First-principles data

[ωB97X-D3(BJ)] gaseous ZrCl3(Me-amd)⁺, doublet, cation of: trichloro(N,N'-dimethylacetamidinato)zirconium: Hirshfeld charge q(Zr) = 0.67 e, lowest Hirshfeld (stockholder) charge at any one chlorine centre = -0.14 e, highest Hirshfeld charge on any Cl atom = -0.12 e, Hirshfeld charge on the N,N'-dimethylacetamidinato ligand = 0.71 e, Hirshfeld spin density on Zr = 0.01, lowest Hirshfeld spin population on a single Cl atom = 0.00
[ωB97X-D3(BJ)] gaseous Zr(OH)2⁻, doublet, anion of: dihydroxozirconium: Hirshfeld charge q(Zr) = -0.34 e, Hirshfeld charge per hydroxo ligand = -0.33 e, Hirshfeld spin density on Zr = 1.00, Hirshfeld spin per OH ligand = 0.00
[ωB97X-D3(BJ)] gaseous ZrCp2Me⁺, singlet, cation of: bis(cyclopentadienyl)(methyl)zirconium: Hirshfeld charge q(Zr) = 0.68 e, Hirshfeld (stockholder) charge per cyclopentadienyl fragment = 0.21 e, Hirshfeld charge of the methyl ligand = -0.10 e
[ωB97X-D3(BJ)] gaseous Zr(NH2)2(NMe2)2⁻, doublet, anion of: diamidobis(dimethylamido)zirconium (remark: more diffuse functions might bind the anion more; the ion is at best metastable): Hirshfeld charge q(Zr) = 0.45 e, Hirshfeld partial charge of each amido group = -0.34 e, Hirshfeld charge per dimethylamido ligand = -0.39 e, Hirshfeld spin density on Zr = 0.76, Hirshfeld spin population of each amido (NH₂) group = 0.05, Hirshfeld spin population ρs of each NMe₂ ligand = 0.07
[ωB97X-D3(BJ)] gaseous ZrCp2Cl2⁺, doublet, cation of: dichlorobis(cyclopentadienyl)zirconium: Hirshfeld charge q(Zr) = 0.49 e, least positive Hirshfeld charge on one cyclopentadienyl ligand = 0.35 e, most positive Hirshfeld charge on one cyclopentadienyl ligand = 0.47 e, charge on each chlorine atom by Hirshfeld partitioning = -0.16 e, Hirshfeld spin density on Zr = 0.01, lowest Hirshfeld spin population on one cyclopentadienyl ligand = 0.32
[ωB97X-D3(BJ)] gaseous ZrCl2(OiPr), name: dichloro(isopropoxo)zirconium: Hirshfeld charge q(Zr) = 0.59 e, charge on each chlorine atom by Hirshfeld partitioning = -0.24 e, total Hirshfeld charge of the OCH(CH₃)₂ fragment = -0.12 e, Hirshfeld spin density on Zr = 0.96, Hirshfeld ρs per Cl atom = 0.01, Hirshfeld spin population on the isopropoxide ligand = 0.01
[ωB97X-D3(BJ)] gaseous Zr(iPr)(OMe)3⁻, doublet, anion of: isopropyltrimethoxozirconium (remark: the ion is at best metastable): Hirshfeld charge q(Zr) = 0.46 e, isopropyl Hirshfeld charge = -0.39 e, minimum q_Hirshfeld among the OMe ligands = -0.36 e, highest sum of Hirshfeld atomic charges within one methoxide ligand = -0.35 e, Hirshfeld spin density on Zr = 0.82, Hirshfeld spin population on the isopropyl ligand = 0.05
[ωB97X-D3(BJ)] gaseous ZrCl2(NMe2)2⁻, doublet, anion of: dichlorobis(dimethylamido)zirconium: Hirshfeld charge q(Zr) = 0.40 e, charge on each chlorine atom by Hirshfeld partitioning = -0.39 e, Hirshfeld charge per dimethylamido ligand = -0.31 e, Hirshfeld spin density on Zr = 0.80, Hirshfeld ρs per Cl atom = 0.04, Hirshfeld spin population ρs of each NMe₂ ligand = 0.07